Simulation summary

1. α-cristobalite SiO$_2$(101) surface with 4.9 single silanol groups per nm², band of the bend of OH bonded to Si (mixed with the Si-O stretch of OH bonded to Si; motion of the slab's own bonds; 5 modes per cell) at the reacting site after the step Sn-O-H* + HfCl4 → Sn-O-HfCl3* + HCl (earlier: SnCl4 binds at O-H and loses Cl as HCl, then H2O replaces the grafted group's Cl with OH, releasing HCl (three times)), 1.6 nm² cell: rev-vdW-DF2 (remark: not checked against measurements; the product may have lower forms) infrared intensity (per cell, field normal to the surface) 210 km/mol